First-principles data

At the r2SCAN level, InAl<sub>4</sub>N<sub>2</sub>As<sub>3</sub> in I-4m2, no. 119 shows a C<sub>33</sub> of 118.4 GPa, a C<sub>44</sub> of 54.98 GPa, a VRH Poisson's ratio of 0.301, a H<sub>V</sub> (empirical estimate) of 6.922 GPa, a polycrystalline P-wave velocity of 6.008 km/s and a transverse sound velocity v<sub>t</sub> of the polycrystalline aggregate of 3.204 km/s.
At the PBEsol level, PdRu in P-3m1, no. 164 shows a C<sub>33</sub> of 428.1 GPa, a C<sub>44</sub> of 60.57 GPa, a VRH Poisson's ratio of 0.338, a polycrystalline P-wave velocity of 5.596 km/s, a transverse sound velocity v<sub>t</sub> of the polycrystalline aggregate of 2.770 km/s and a Debye temperature Θ<sub>D</sub> from the average sound velocity of 384.6 K.
At the PBEsol level, KHgTlCl<sub>6</sub> in P312, no. 149 shows a C<sub>33</sub> of 13.25 GPa, a C<sub>44</sub> of 5.80 GPa, a VRH Poisson's ratio of 0.366, a polycrystalline P-wave velocity of 2.316 km/s, a transverse sound velocity v<sub>t</sub> of the polycrystalline aggregate of 1.065 km/s and a Debye temperature Θ<sub>D</sub> from the average sound velocity of 114.6 K.
According to r2SCAN, ZrNb<sub>2</sub>WC<sub>4</sub> in R3m, no. 160 has a C<sub>33</sub> of 548.8 GPa, a C<sub>44</sub> of 234.0 GPa, a VRH Poisson's ratio of 0.223, a polycrystalline P-wave velocity of 7.942 km/s, a transverse sound velocity v<sub>t</sub> of the polycrystalline aggregate of 4.741 km/s and a Debye temperature Θ<sub>D</sub> from the average sound velocity of 694.4 K.
According to PBEsol, YSc<sub>2</sub>Sb<sub>3</sub> in I4/mmm, no. 139 has a C<sub>33</sub> of 167.8 GPa, a C<sub>44</sub> of 22.76 GPa, a VRH Poisson's ratio of 0.272, a polycrystalline P-wave velocity of 4.511 km/s, a transverse sound velocity v<sub>t</sub> of the polycrystalline aggregate of 2.523 km/s and a Debye temperature Θ<sub>D</sub> from the average sound velocity of 282.4 K.
According to PBEsol, V5IrSi2 in P-4m2 has a C<sub>33</sub> of 498.9 GPa, a C<sub>44</sub> of 123.5 GPa, a VRH Poisson's ratio of 0.256, a polycrystalline P-wave velocity of 7.100 km/s, a transverse sound velocity v<sub>t</sub> of the polycrystalline aggregate of 4.064 km/s and a Debye temperature Θ<sub>D</sub> from the average sound velocity of 577.7 K.
At the HSE06 level, Hf<sub>2</sub>NbMo<sub>3</sub> in R-3m, no. 166 shows a C<sub>33</sub> of 305.7 GPa, a C<sub>44</sub> of 64.85 GPa, a VRH Poisson's ratio of 0.336, a polycrystalline P-wave velocity of 5.150 km/s, a transverse sound velocity v<sub>t</sub> of the polycrystalline aggregate of 2.562 km/s and a Debye temperature Θ<sub>D</sub> from the average sound velocity of 325.2 K.
At the r2SCAN level, NaLaTl<sub>2</sub>I<sub>6</sub> in R3, no. 146 shows a C<sub>33</sub> of 14.90 GPa, a C<sub>44</sub> of 5.35 GPa, a VRH Poisson's ratio of 0.368, a polycrystalline P-wave velocity of 1.973 km/s, a transverse sound velocity v<sub>t</sub> of the polycrystalline aggregate of 0.901 km/s and a Debye temperature Θ<sub>D</sub> from the average sound velocity of 84.58 K.